Calculated properties

## RbVMnO₆ (Imma, no. 74), under biaxial strain of +0.75% in the (100) plane
SevenNet-0 (machine-learned potential) results
energy relative to the unstrained cell: 0.674 meV/atom
mean in-plane stress, positive in tension: 1.029 GPa

## Ni₃Zn₃Ge₂ (Pm, no. 6)
PBEsol results
formation energy: -0.16 eV/atom